Computed values

A Ga atom (with a share of the trapped electrons; neighbours O at 1.83, 1.92 and 1.93 Å; nearest metal In at 2.58 Å; 2.47 Å from the defect) at interstitial H (charge -1; as a hydroxyl; nearest metals Zn at 2.4 Å, Ga at 2.5 Å, In at 2.5 Å, In at 3.0 Å and Ga at 3.2 Å) in a-InGaZnO (In:Ga:Zn = 2:2:1) was studied in r2SCAN (remark: not checked against measurements; a learned potential made the glass; it may ionize in a larger cell; metals trap two of the electrons, and in HSE06 such forms are almost never as stable as charge +1; without the cell's charged background, about 0.2 eV higher per unit of positive charge; with the core hole its sign may differ), where its initial-state Ga 1s binding-energy shift (relative to its element's mean in the defect-free film) equals 0.00 eV and its initial-state Ga 1s binding-energy shift (relative to the same atom without the defect) equals 0.03 eV.
adsorbed SiH<sub>2</sub> on a fluorinated monoclinic HfO<sub>2</sub> (-111) surface carrying 18.3 F atoms per nm² (molecular adsorption, coverage 0.76 nm⁻²) was studied in RPBE-D3//r2SCAN+rVV10 (remark: not checked against measurements; the surface is metastable, as it has a lower form; a bond of the surface opens), where its adsorption energy (negative if bound) equals -1.12 eV.